[hybrid DFT (HSE06)] Ta₂Rh (I4/mcm): density of states within about 0.2 eV of the Fermi level = 0.601 states/eV per atom